{"compound": "Cl1 Cr1 Cs2 I5 In1", "space_group": "No. 107", "method": "r2SCAN meta-GGA", "remark": "not the ground state", "volume [Å³/atom]": 41}
{"compound": "rock salt scandium(III) nitride", "system": "neutral N self-interstitial, 32-atom cell, Sc-rich", "method": "DFT-LDA", "remark": "doubtful: it includes the strain energy of another functional's geometry", "formation energy [eV]": 7.5}